DFT results

formula; symmetry; case; functional; remark; result
CuAlCl4; P2/m; -2.4% uniaxial strain along [100]; HSE06; doubtful: it includes the strain energy of another functional's geometry; energy relative to the unstrained cell 5.944 meV/atom
TiO2; Fd-3m, No. 227; biaxially strained by +3% in the (001) plane; GFN1-xTB (tight binding); -; "energy relative to the unstrained cell 6.586 meV/atom; mean in-plane stress, positive in tension 1.658 GPa"
chalcopyrite BeSiN2; I-42d; +0.8% uniaxial strain along [001]; PBEsol; -; "energy relative to the unstrained cell 0.492 meV/atom; uniaxial stress, positive in tension 2.473 GPa"
WMoS4; P-6m2, No. 187; uniaxial strain ∥ [0001]: +1.5%, transverse dimensions constant; r2SCAN+D3(BJ); -; "energy relative to the unstrained cell 0.463 meV/atom; uniaxial stress, positive in tension 0.726 GPa"
MgSnO2; Imma, No. 74; uniaxial strain ∥ [010]: +1%; SevenNet-l3i5+D3(BJ) (machine-learned potential); -; "energy relative to the unstrained cell 0.912 meV/atom; uniaxial stress, positive in tension 1.761 GPa"
SrCaCd4Bi4; P2/m, No. 10; ε_biax = +3% in the (001) plane, all other strains zero; PBEsol; -; "energy relative to the unstrained cell 12.77 meV/atom; mean in-plane stress, positive in tension 2.253 GPa"
Cs2SeBr6; Fm-3m; +1% biaxial strain in the (001) plane; PBE; -; "energy relative to the unstrained cell 0.458 meV/atom; mean in-plane stress, positive in tension 0.197 GPa"
SnGeSi6; R3m, No. 160; biaxially strained by +2.4% in the (0001) plane; PBEsol; -; "energy relative to the unstrained cell 13.90 meV/atom; mean in-plane stress, positive in tension 4.090 GPa"
NaAgCuF4; Pc, No. 7; +6.75% [010]/[001] shear strain; SevenNet-l3i5 (machine-learned potential); -; "energy relative to the unstrained cell 2.484 meV/atom; shear stress 0.886 GPa"
CrPt2CoO4; P-1, No. 2; ε_biax = +2.4% in the (010) plane, all other strains zero; PET-OMat-S (machine-learned potential); -; "energy relative to the unstrained cell 19.97 meV/atom; mean in-plane stress, positive in tension 11.24 GPa"
wurtzite AlN; -; uniaxial strain ∥ [11-20]: -2.25%; PET-OMat-S (machine-learned potential); -; "energy relative to the unstrained cell 5.693 meV/atom; uniaxial stress, positive in tension -7.667 GPa"
HfWTi2O8; Imm2; -0.8% uniaxial strain along [010]; SevenNet-l3i5 (machine-learned potential); -; "energy relative to the unstrained cell 0.774 meV/atom; uniaxial stress, positive in tension -2.680 GPa"
wurtzite InSb; P63mc, No. 186; ε_biax = +3% in the (11-20) plane, all other strains zero; LDA; -; "energy relative to the unstrained cell 19.15 meV/atom; mean in-plane stress, positive in tension 2.861 GPa"
W3MoS8; Pmm2, No. 25; biaxially strained by +1.6% in the (010) plane; PET-MAD-S 1.6+D3(BJ) (machine-learned potential); -; "energy relative to the unstrained cell 8.395 meV/atom; mean in-plane stress, positive in tension 4.774 GPa"
In3GaAl2N6; P3m1, No. 156; uniaxial strain ∥ [11-20]: -0.8%; PET-OMat-S (machine-learned potential); -; "energy relative to the unstrained cell 0.501 meV/atom; uniaxial stress, positive in tension -1.551 GPa"
SnGeN2; Ima2, No. 46; biaxially strained by +0.5% in the (001) plane; SevenNet-l3i5 (machine-learned potential); -; "energy relative to the unstrained cell 0.430 meV/atom; mean in-plane stress, positive in tension 0.920 GPa"
GeSi3O8; P2/m, No. 10; biaxially strained by -2% in the (010) plane; rigid-ion Morse (force field); -; "energy relative to the unstrained cell 10.00 meV/atom; mean in-plane stress, positive in tension -9.726 GPa"
Tl2InGaSe4; I-42m, No. 121; uniaxial strain ∥ [001]: +4.5%, transverse dimensions constant; SevenNet-0 (machine-learned potential); -; "energy relative to the unstrained cell 11.00 meV/atom; uniaxial stress, positive in tension 2.681 GPa"
CaSe2; I4/mmm, No. 139; uniaxial strain ∥ [001]: +1%; PBEsol+D3; -; "energy relative to the unstrained cell 0.403 meV/atom; uniaxial stress, positive in tension 0.538 GPa"
BaSrTiZrO6; F-43m, No. 216; biaxially strained by -0.8% in the (001) plane; CHGNet 0.3.0 (machine-learned potential); -; "energy relative to the unstrained cell 1.585 meV/atom; mean in-plane stress, positive in tension -2.319 GPa"
PdNiSn2; Pmc21, No. 26; uniaxial strain ∥ [010]: +3%, transverse dimensions constant; PBEsol; doubtful; energy relative to the unstrained cell 5.500 meV/atom
SrLaGaO4; I4mm, No. 107; biaxially strained by -1% in the (100) plane; PBEsol; -; "energy relative to the unstrained cell 2.586 meV/atom; mean in-plane stress, positive in tension -2.984 GPa"
WO3; Pm-3m; -1% uniaxial strain along [001]; PBE; -; "energy relative to the unstrained cell 2.840 meV/atom; uniaxial stress, positive in tension -6.362 GPa"
GaAlPSb; P3m1, No. 156; biaxially strained by +3% in the (0001) plane; r2SCAN+rVV10; -; "energy relative to the unstrained cell 18.55 meV/atom; mean in-plane stress, positive in tension 3.897 GPa"
In6PNAs4; Pmm2, No. 25; biaxially strained by -1.2% in the (001) plane; PBEsol; -; "energy relative to the unstrained cell 1.954 meV/atom; mean in-plane stress, positive in tension -0.995 GPa"
CSi9; I-4, No. 82; +3% [100]/[001] shear strain; r2SCAN; -; "energy relative to the unstrained cell 4.953 meV/atom; shear stress 2.997 GPa"
rhombohedral BaTiO3; -; biaxially strained by -0.8% in the (10-10) plane; PBE; -; "energy relative to the unstrained cell 0.985 meV/atom; mean in-plane stress, positive in tension -1.321 GPa"
nitratine (NaNO3); R-3c; -3% biaxial strain in the (0001) plane, other dimensions held; PBE; -; "energy relative to the unstrained cell 7.609 meV/atom; mean in-plane stress, positive in tension -2.777 GPa"
hexagonal La2O3; -; biaxially strained by -1.5% in the (0001) plane; PBE+D3(BJ); -; "energy relative to the unstrained cell 5.580 meV/atom; mean in-plane stress, positive in tension -3.642 GPa"
PbSnO2; P4mm; +1% uniaxial strain along [001]; PBE+D3; -; "energy relative to the unstrained cell 0.136 meV/atom; uniaxial stress, positive in tension 0.214 GPa"
InGa3O6; Cm, No. 8; biaxially strained by +1.5% in the (001) plane; GFN1-xTB (tight binding); -; "energy relative to the unstrained cell 3.834 meV/atom; mean in-plane stress, positive in tension 3.375 GPa"
Ca4PBiO; I4mm, No. 107; ε_biax = +1% in the (100) plane, all other strains zero; optB88-vdW; -; "energy relative to the unstrained cell 1.805 meV/atom; mean in-plane stress, positive in tension 1.185 GPa"